DFT results

| compound | space group | system | functional | remark | energy difference ΔE relative to the calculation started from ferromagnetic (FM) order [meV per Co atom] |
|---|---|---|---|---|---|
| CoF4Li | P2_1/c, #14 | spins alternating (001) planes | PBE+U | doubtful: it includes the strain energy of another functional's geometry | -56.71 |
| K2CoSe2 | Ibam | no spin | RPBE | doubtful: it includes the strain energy of another functional's geometry | 583.5 |
| BaCoOS | Cmcm, #63 | no spin | GGA-PBEsol | doubtful | 111.0 |
| CoPt | P63/mmc | no spin | GGA-PBEsol | doubtful | 433.0 |
| Cl3CoCs | P6_3/mmc, #194 | spins alternating (0001) planes | r2SCAN+rVV10 | doubtful: it includes the strain energy of another functional's geometry | 337.4 |
| Co3Si | P6_3/mmc, #194 | no spin | GGA-PBE | doubtful: it includes the strain energy of another functional's geometry | 10.40 |
| NbCoAl2 | P4/mmm | no spin | GGA-PBE | doubtful: it includes the strain energy of another functional's geometry | 24.13 |
| ordered AgCoAl0.5Ga0.5O3 | Pmm2, #25 | no spin | r²SCAN | doubtful: it includes the strain energy of another functional's geometry | 1169 |
| Co | Fm-3m, #225 | spins alternating (001) planes | GGA-PBEsol | doubtful | 174.7 |
| CoLiN2Sr2 | P4_2/mnm, #136 | no spin | LDA | doubtful: it includes the strain energy of another functional's geometry | 299.7 |
| antiperovskite CCo3Mg | - | spins alternating (111) planes | LDA | doubtful: it includes the strain energy of another functional's geometry | 1.66 |
| CoGeW | P-62m, #189 | spins alternating (0001) planes | r²SCAN | doubtful: it includes the strain energy of another functional's geometry | 93.34 |
| BrClCoH4O2 | Cm, #8 | spins alternating (001) planes | AM05 | doubtful: it includes the strain energy of another functional's geometry | 16.05 |
| Co12Hf2P7 | P-6, #174 | no spin | LDA | doubtful: it includes the strain energy of another functional's geometry | 5.46 |
| Co5Pd | Cm, #8 | no spin | LDA | doubtful: it includes the strain energy of another functional's geometry | 159.7 |
| Lu2CoIn3 | P63/mmc | spins alternating (0001) planes | GGA-PBE | doubtful: it includes the strain energy of another functional's geometry | 0.64 |
| CoAgAl2 | P4/mmm | no spin | r²SCAN | doubtful: it includes the strain energy of another functional's geometry | 121.9 |
| CoCs2O4Si | Cmc2_1, #36 | no spin | LAK | doubtful: it includes the strain energy of another functional's geometry | 2677 |
| Co3Pd2 | I4/mmm | no spin | SCAN | doubtful: it includes the strain energy of another functional's geometry | 759.7 |
| CoGe | Pm-3m, #221 | no spin | r²SCAN | doubtful: it includes the strain energy of another functional's geometry | 211.2 |
| CoS2 | Pa-3, #205 | spins alternating (001) planes | r²SCAN | doubtful: it includes the strain energy of another functional's geometry | 162.3 |
| Sr2Co2O5 | P4/mmm | no spin | GGA-PBEsol | doubtful: it includes the strain energy of another functional's geometry | 487.4 |
| Co2Si | Fm-3m, #225 | no spin | GGA-PBE | - | 2.11 |
| Ba2CoO7Si2 | P-42_1m, #113 | spins alternating (100) planes | GGA-PBE | doubtful: it includes the strain energy of another functional's geometry | -9.76 |